{"formula": "TaWMo₂Se₈", "sg": "Imm2, #44", "case": "substitutional Al on the Mo site (Al_Mo), 1 out of 4", "xc": "rVV10", "energy of substitution [eV]": 2.5}
{"formula": "TbB2", "case": "(11-20) film, about 8 Å thick, with Lu for the outermost Tb", "xc": "DFT-PBEsol", "nearest-neighbor distance averaged over all atoms [Å]": 2.018, "height difference Δz between the highest and lowest atoms [Å]": 6.566, "distance from a substituent to the closest unsubstituted atom of the slab [Å]": 2.684}
{"formula": "Y5PtZn4", "sg": "P4/mmm", "xc": "AM05", "remark": "doubtful: it includes the strain energy of another functional's geometry", "heat of formation [eV/atom]": -0.4}
{"formula": "Ta3W2N5", "sg": "Amm2", "case": "neutral Ta-on-W antisite (site 1 of 2), 50-atom cell, from the pure elements", "xc": "r2SCAN+SOC", "remark": "doubtful: it includes the strain energy of another functional's geometry", "formation energy E_f [eV]": -2.4}
{"formula": "ZnSiSbAs", "sg": "I2₁2₁2₁, #24", "xc": "PET-OMAD-S (machine-learned potential)", "θD from the mean sound velocity [K]": 302.2}
{"formula": "Re₃P₄", "sg": "P-1, #2", "case": "neutral missing P atom (v_P) (next to 1 P and 4 Re), 35-atom supercell, Re-rich conditions", "xc": "DFT-PBEsol", "formation energy E_f [eV]": 2.8}
{"formula": "Zr₂TiGeO₈", "sg": "C222, #21", "case": "neutral interstitial Ti (Tiᵢ), supercell of 48 atoms", "xc": "hybrid DFT (HSE06)", "remark": "doubtful", "calculated widest DOS gap near the Fermi level EF [eV]": 1.546}
{"formula": "Ti₄IrRh", "sg": "P4/mmm, #123", "xc": "SG4", "average DOS within approximately ±0.2 eV of the Fermi level [states/eV per atom]": 0.435}
{"formula": "Au₃Ag₂In", "sg": "P2/m, #10", "xc": "TM", "average DOS within approximately ±0.4 eV of the Fermi level [states/eV per atom]": 0.299}
{"formula": "YSn", "sg": "P2₁/m, #11", "xc": "r2SCAN+SOC", "V/N [Å3/atom]": 28}
{"formula": "InSbTe₂S", "sg": "Cm, #8", "xc": "r2SCAN+D3(BJ)", "heat of formation [eV/atom]": -0.3}
{"formula": "In6TaVO8", "sg": "Pmm2", "xc": "DFT (r2SCAN)", "electron effective mass m* [m_0]": 0.86}
{"formula": "LaAgAsF", "case": "film with its surfaces parallel to the (100) planes, approximately 8 Å thick, indexed in the unit cell of the ordered structure", "xc": "hybrid DFT (HSE06)", "EA [eV]": 3.5}
{"formula": "Al₃B₂N₅", "sg": "R3m, #160", "case": "neutral missing Al atom (v_Al) (site 2 of 3), supercell size: 40 atoms, reference: pure elements", "xc": "DFT-PBEsol", "remark": "doubtful", "formation energy E_f [eV]": 8.1}
{"formula": "dihafnium silicide", "sg": "I4/mcm, #140", "xc": "DFT (r2SCAN)", "lattice parameter a [Å]": 6.558, "c [Å]": 5.171, "experiment": "a = 6.553, c = 5.186 Å (Al2Cu type)"}
{"formula": "Y₂RuNi", "sg": "P4/mmm, #123", "case": "substitutional Hf on the Y site (Hf_Y), 1 out of 16", "xc": "N12", "average DOS within approximately ±0.4 eV of the Fermi level [states/eV per atom]": 0.490}
{"formula": "TiTaMoIr(110)", "sg": "F-43m, #216", "case": "4.4-Å-thick slab", "xc": "DFT-PBEsol", "average DOS within approximately ±0.2 eV of the Fermi level [states/eV per atom]": 0.871}
{"formula": "USbS", "sg": "P4/nmm", "case": "(100) surface, 4.0 Å film", "xc": "DFT-PBEsol", "total magnetic moment per atom [μB/atom]": 1.0}
{"formula": "D022 NbPd3", "sg": "I4/mmm", "case": "Zn substituting for Pd (site 2 of 2), 1 in 27", "xc": "r2SCAN+SOC", "average DOS within approximately ±0.4 eV of the Fermi level [states/eV per atom]": 0.499}
{"formula": "K₃CuC₄N₄", "sg": "R3c, #161", "case": "neutral interstitial K (Kᵢ), supercell of 48 atoms", "xc": "DFT (LDA)", "calculated widest DOS gap near the Fermi level EF [eV]": 3.939, "calculated energy gap between occupied and unoccupied states [eV]": 0.000}
{"formula": "NiV2Se4", "sg": "P-1", "xc": "PBEsol+DMFT", "largest screened d-shell local moment in the paramagnetic phase [μ_B]": 0.712, "largest instantaneous d-electron local moment [μ_B]": 1.985, "quasiparticle mass renormalization": 1.786}
{"formula": "vanadium(IV) oxyfluoride", "sg": "Imm2, #44", "case": "freestanding sheet, 2 ML", "xc": "HSE06+D3", "max. atomic spin moment ms [μ_B]": 1.078}
{"formula": "Ga₈P₅As₃", "sg": "P1, #1", "case": "neutral P on the As site (P_As) (site 2 of 3), supercell size: 32 atoms, reference: pure elements", "xc": "DFT (r2SCAN)", "formation energy E_f [eV]": -0.2}
{"formula": "ZnInNO", "sg": "Pca2₁, #29", "case": "neutral missing O atom (v_O), supercell size: 32 atoms, reference: pure elements", "xc": "DFT-PBEsol", "formation energy E_f [eV]": 3.9}